DFT results

ZrMgO3 [R-3]; first-order quasi-harmonic phonons in HSE06 (with r2SCAN's k-mesh correction); thermal expansion coefficient along the b axis at room temperature (HSE06) 7.4 ppm/K; c-axis CTE (HSE06, 300 K) 11.0 ppm/K; minimum linear thermal expansion coefficient over all directions at room temperature (HSE06) 7.4 ppm/K; highest linear CTE in any direction at room temperature from HSE06 11.0 ppm/K
Sc3SbTe2 [P-3m1]; r2SCAN+rVV10; magnetization M 0.00 Bohr magnetons per atom